Simulation summary

compound & case & theory & remark & result \\
\hline
SiCl$_{2}$CH$_{3}$* on Mo(110) & - & optB88-vdW//rev-vdW-DF2 & the same calculation in rev-vdW-DF2 missed its lab check; some starts fell apart, so it may be short-lived & formation energy referenced to gas-phase CH$_{4}$, SiH$_{4}$, HCl and H$_{2}$ -3.50 eV \\
F interstitial defect in amorphous InGaZnO$_{4}$ & site of a three-coordinate fluoride anion at charge -1, F bound to two Zn atoms at 1.95 and 2.43 Å and one Ga at 2.06 Å, Fermi energy at the conduction band edge, with respect to ½F$_{2}$ & DD-PBE0 & a learned potential made the glass; not checked against measurements; one site in one model; includes a lasting rearrangement of the glass & formation energy of the defect in the -1 charge state -3.53 eV \\
cyclo[CCCH$_{2}$CH$_{2}$CCCH$_{2}$CH](ads) on Ru(0001) & - & rev-vdW-DF2 & this method missed its lab check & ΔE$_{form}$ (ref. CH$_{4}$(g) and H$_{2}$(g)) 7.07 eV \\
ring-C6 adsorbed on Ir(211) & ring-C6: a ring of bare carbon atoms & optB88-vdW//rev-vdW-DF2 & the same calculation in rev-vdW-DF2 missed its lab check & ΔE$_{form}$ (ref. CH$_{4}$(g) and H$_{2}$(g)) 10.81 eV \\
O atom adsorbed on Rh(111) at a Cl precoverage of 4.0 nm⁻² & supercell area of 1.01 nm² & RPBE//rev-vdW-DF2 & the same calculation in rev-vdW-DF2 missed its lab check on clean surfaces & ΔE$_{form}$ (ref. H$_{2}$O(g) and H$_{2}$(g)) 0.98 eV; adsorption energy penalty vs. the clean surface (positive = weaker binding) 0.37 eV \\
SiI2N(C(CH3)(NCH3))(CH3) adsorbed on Co/Si-terminated CoSi(100) & - & optB88-vdW//rev-vdW-DF2 & the same calculation in rev-vdW-DF2 missed its lab check & formation energy relative to CH$_{4}$(g), NH$_{3}$(g), SiH$_{4}$(g), HI(g) and H$_{2}$(g) -0.41 eV \\
atomic Si adsorbed on Si-terminated tetragonal MoSi2(112) precovered with 14.5 O per nm² & 1.24 nm² cell & r2SCAN+rVV10//rev-vdW-DF2 & the same calculation in rev-vdW-DF2 missed its lab check on clean surfaces; the surface itself rearranges; the layer rearranges into a higher form than its reference, and a lower one may exist; the layer has a lower arrangement that the search missed; may include a further rebuilding of the surface & ΔE$_{form}$ (ref. SiH$_{4}$(g) and H$_{2}$(g)) 2.11 eV; adsorption energy penalty vs. the clean surface (positive = weaker binding) 2.18 eV \\
F_O defect in a-In-Ga-Zn-O with a cation ratio of In:Ga:Zn = 2:1:2 & original site bonds O–Ga 1.80 Å, O–Zn 1.96 Å, O–In 2.10 Å, E$_{F}$ = E$_{CBM}$, chemical potentials from ½F$_{2}$ and ½O$_{2}$ & HISS & a learned potential made the glass; not checked against measurements; one site in one model & formation energy of the defect in the +1 charge state -0.07 eV; formation energy of the defect in the -1 charge state 0.99 eV \\
SiHN(C(CH$_{3}$)(NCH(CH$_{3}$)$_{2}$))(CH(CH$_{3}$)$_{2}$)/Co(0001) & - & optB88-vdW//rev-vdW-DF2 & the same calculation in rev-vdW-DF2 missed its lab check & formation energy referenced to gas-phase CH$_{4}$, NH$_{3}$, SiH$_{4}$ and H$_{2}$ 4.39 eV \\
Ti(CH3CH(CH3)O)3(CH3C(CH3)O) adsorbed on Si-terminated C49-TiSi2(021) (axes a < c < b) & - & RPBE//rev-vdW-DF2 & the same calculation in rev-vdW-DF2 missed its lab check & formation energy ΔE$_{f}$ with respect to solid titanium and gaseous CH$_{4}$, H$_{2}$O and H$_{2}$ 7.41 eV \\
substitutional Cl on the O site in amorphous Ga-Zn-O (Ga:Zn = 2:1) & O site originally coordinated by two Ga (1.84, 1.88 Å) and one Zn (1.96 Å), Fermi level at the CBM, referenced to ½Cl$_{2}$ and ½O$_{2}$ & HISS & a learned potential made the glass; not checked against measurements; one site in one model; includes a lasting rearrangement of the glass & formation energy of the defect in the -1 charge state 2.92 eV \\